formula	symmetry	system	theory	remark	result
diamond cubic Si	Fd-3m	substitutional Pt next to the O interstitial, net spin 0 μB at charge 0 and 1 μB at charge -1	DD-r2SCAN	-	ΔQ in the one-dimensional configuration coordinate diagram (0/-1) 1.53 amu^½ Å; ΔR_max between charge states 0 and -1 0.09 Å
interstitial O near the interface of amorphous HfO2 on monolayer WSe2	-	6.8 Å into the amorphous HfO2 from interface 2, bonded to 2 Hf + 1 O at charge 0, bonded to 3 Hf at charge -2	HSE06+D3(BJ)	one site in one model; one charge is only metastable; its depth differs with its charge; this method missed its lab check; includes rebonding	ΔQ = (Σ mi ΔR_i²)^½ between charge states 0 and -2 17.5 amu^½ Å
anatase TiO2	I4_1/amd	Ti-site Cr, net spin 2 μB at charge +2 and 1 μB at charge +1	r2SCAN meta-GGA	the same atoms are lower as another defect; the spin is unsure	ΔQ in the one-dimensional configuration coordinate diagram (+2/+1) 1.94 amu^½ Å; ΔR_max between charge states +2 and +1 0.16 Å
ordered Hf0.5Zr0.5O2	Pc	Hf-site Ta, net spin 0 μB at charge +1 and 1 μB at charge 0	HSE06 hybrid DFT	-	ΔQ in the one-dimensional configuration coordinate diagram (+1/0) 1.55 amu^½ Å; ΔR_max between charge states +1 and 0 0.11 Å